First-principles data

Within rSCAN, cubic TiO2 (No. 225) is found to have a theoretical band gap E_g of 1.51 eV. Experimentally, TiO2 (phase not stated) has a band gap of 3.0 eV (298 K).

Within GGA-PBE, NiPd2IrGe2 (No. 115) (-1.2% axial strain in the [100] direction) is found to have a theoretical band gap E_g of 0.00 eV.